Simulation summary

SrHN in Pnma / r2SCAN / formation energy from the elements: -0.82 eV/atom
Co$_7$Pt in Fm$\bar{3}$m / SCAN / total magnetic moment per atom: 1.69 μB/atom
ZrRhGa in P-62m, (10-10) surface, 18.7 Å film / PET-OMat-S (machine-learned potential) / surface energy σ: 1.74 J/m^2
Mn2NPY in Cmcm, (100) surface plane, film thickness 3.6 Å / PBEsol / surface energy σ: 2.26 J/m^2
Co3PdZr2Si4 in C222 / PET-OMat-S (machine-learned potential) / modulus of rigidity (Hill average): 82.03 GPa / Hill-averaged Young's modulus: 211.8 GPa / largest normal-mode wavenumber at the simulation cell's Brillouin-zone center: 482.7 cm-1 / formation energy referenced to the I4/mmm phases of Co$_2$ZrSi$_2$ and Pd$_2$ZrSi$_2$: 29.22 meV/atom / ν$_H$: 0.291 / isotropic aggregate V$_P$: 6.407 km/s
Zr3Ni4Si2 in P-62m, (10-10) surface, 5.4 Å film / HSE06 / vacuum work function: 3.62 eV
Cs3KCl4 in Cmmm, neutral Cs vacancy (site 1 of 2), 32-atom cell, from the pure elements / r²SCAN+rVV10 / defect formation energy: 5.68 eV
Ni9Ge2As in P4/mmm, neutral As vacancy, 48-atom cell / r2SCAN / near-Fermi-level density of states (DOS, window half-width ≈ 0.4 eV): 0.768 states/eV per atom
Y$_5$InAl$_2$ in Fmmm, neutral In$_\text{Al}$ center, 32 atoms/cell / r2SCAN / near-Fermi-level density of states (DOS, window half-width ≈ 0.4 eV): 0.904 states/eV per atom
Cd2InVAs4 in I-4 / vdW-DF3-opt2 / near-Fermi-level density of states (DOS, window half-width ≈ 0.4 eV): 0.294 states/eV per atom
Y$_8$ZnAs$_3$Te$_4$ in R$\bar{3}$m / r2SCAN / near-Fermi-level density of states (DOS, window half-width ≈ 0.4 eV): 0.386 states/eV per atom
HfZrMoIr in F-43m, (110) surface, 4.6 Å film / r2SCAN / surface energy σ: 2.25 J/m^2